Computed values

Within r2SCAN+U+rVV10 shifted to the HSE06 gap, BiCl6Mn [C2] is found to have a refractive index at long wavelengths of 2.07, an electronic permittivity of 4.29, a refractive index at 589 nm of 2.04, a birefringence at long wavelengths of 0.159, a birefringence at 589 nm of 0.312 and an onset of direct absorption at 1 per μm of 1.72 eV.

O9Pa2PuRb3 [P-3m1] was studied in r2SCAN shifted to the HSE06 gap, where its refractive index at long wavelengths equals 2.03, its electronic permittivity equals 4.14, its refractive index at 589 nm equals 2.10, its birefringence at long wavelengths equals 0.006, its birefringence at 589 nm equals 0.006 and its Abbe number equals 20.

C18H18N2O8 [P-1] was studied in r2SCAN+rVV10 shifted to the HSE06 gap, where its refractive index at long wavelengths equals 1.72, its electronic permittivity equals 2.96, its refractive index at 589 nm equals 1.76, its birefringence at long wavelengths equals 0.311, its birefringence at 589 nm equals 0.347 and its Abbe number equals 27.

CaHfO6SnSr [F-43m] was studied in r2SCAN shifted to the HSE06 gap, where its refractive index at long wavelengths equals 1.92, its electronic permittivity equals 3.68, its refractive index at 589 nm equals 1.95, its Abbe number equals 42, its onset of direct absorption at 1 per μm equals 6.22 eV and its computed onset above band gap equals 0.71 eV.